First-principles data

1. Sn3S4Se2 (P3m1): rev-vdW-DF2 hole mass (harmonic mean over directions) 0.642 m_e
2. PbSi2N4 (No. 122): LAK (remark: doubtful) hole mass (harmonic mean over directions) 3.155 m_e
3. orthorhombic GeSe: DFT-r2SCAN hole mass (harmonic mean over directions) 0.365 m_e
4. YNbO4 (P-4m2): DFT-r2SCAN hole mass (harmonic mean over directions) 1.413 m_e
5. Rb2CaH4 (No. 139), -3% biaxial strain parallel to (110): WC hole mass (harmonic mean over directions) 1.250 m_e, energy relative to the unstrained cell 5.227 meV/atom, mean in-plane stress, positive in tension -1.440 GPa
6. ordered Sn0.5Si0.5O2 (No. 31), (001) biaxial strain, ε_∥ = +1%, ε_⊥ = 0: DFT-PBE hole mass (harmonic mean over directions) 1.716 m_e, energy relative to the unstrained cell 3.033 meV/atom, mean in-plane stress, positive in tension 4.996 GPa
7. KCaCO3F (P-6m2): DFT-PBE (remark: doubtful) hole mass (harmonic mean over directions) 1.593 m_e
8. SrSc2HfO6 (No. 155): DFT-PBE hole mass (harmonic mean over directions) 0.843 m_e
9. rutile-type ZnF2: DFT-PBE (remark: doubtful) hole mass (harmonic mean over directions) 3.348 m_e
10. ordered MgGe0.5Si0.5O3 (No. 9), +3.6% strain applied along the [010] axis: DFT-r2SCAN (remark: doubtful) hole mass (harmonic mean over directions) 4.128 m_e
11. La2CrO6 (No. 121), -1% biaxial strain parallel to (001): WC (remark: doubtful) hole mass (harmonic mean over directions) 2.400 m_e
12. In2AlPAs2 (No. 8), under 8 GPa: MS2 hole mass (harmonic mean over directions) 0.209 m_e
13. Al3AsSb2 (Imm2): DFT (LDA) hole mass (harmonic mean over directions) 0.181 m_e
14. Th2N2BrCl (P21/m), -1.5% biaxial strain in the (001) plane: DFT-PBEsol (remark: doubtful) hole mass (harmonic mean over directions) 1.125 m_e
15. ordered Ca0.5Sr0.5HfO3 (No. 25): DFT-PBE (remark: doubtful) hole mass (harmonic mean over directions) 1.903 m_e
16. GeSi13 (No. 160): GFN1-xTB (tight binding) hole mass (harmonic mean over directions) 0.294 m_e
17. 2H-WTe2 (No. 194): optB88-vdW (remark: doubtful) hole mass (harmonic mean over directions) 1.141 m_e
18. MgSn2ZnO4 (P4/nmm), at 2 GPa: DFT (LDA) hole mass (harmonic mean over directions) 0.664 m_e
19. ordered MgBeTe0.5Se1.5 (No. 160): DFT-PBE hole mass (harmonic mean over directions) 0.438 m_e
20. Zn4CdS5 (I-4m2): DFT-PBEsol hole mass (harmonic mean over directions) 0.348 m_e
21. LaAlInN3 (P3m1): PBE+SOC hole mass (harmonic mean over directions) 0.673 m_e
22. Li2NbBiO6 (No. 146): DFT-PBEsol hole mass (harmonic mean over directions) 2.104 m_e
23. ordered W0.5Mo0.5SSe (No. 187), +1% strain applied along the [1-100] axis: DFT-PBE hole mass (harmonic mean over directions) 0.737 m_e
24. La5AlO9 (P3m1): DFT-PBEsol (remark: doubtful) hole mass (harmonic mean over directions) 7.572 m_e